SCAN gives Ba₆MoWO₁₂ [R3̄, no. 148] (remark: doubtful: it includes the strain energy of another functional's geometry) a mixing enthalpy with respect to R3̄ Ba₃MoO₆ and R3̄ Ba₃WO₆ of 0.775 meV per atom.
PBEsol+DMFT gives ZrTiGe [I4/mmm, no. 139] a maximum long-time d-shell magnetic moment in the paramagnetic phase of 0.338 μB, a largest equal-time local magnetic moment of any d shell of 1.665 μB and a QP mass enhancement of 1.254.
GGA-PBEsol gives In₄BSb₅ [R3m, no. 160] a ΔHf of 0.19 eV/atom.
r²SCAN gives In₄SbPBi₂ [I4̄, no. 82] ((001) plane strained biaxially by +3%, remaining dimensions unchanged) a total energy per atom referenced to zero strain of 17.33 meV per atom and an avg. in-plane stress (+ = tension) of 2.538 GPa.
r2SCAN+rVV10 predicts that ZrNiGe [P6₃mc, no. 186] has a volume per atom of 15.7 Å³/atom.
r2SCAN+SOC predicts that Ag₇Sn [Fm3̄m, no. 225] (+1.5% (111) biaxial strain) has a volume per atom of 18.3 Å³/atom.
r²SCAN predicts that Au6Sb3TeSe2 [Cm] has a volume per atom of 22.8 Å³/atom.
GGA-PBEsol gives BaMgAg₂Al [I4̄m2, no. 119] a calculated Eg of 0.00 eV.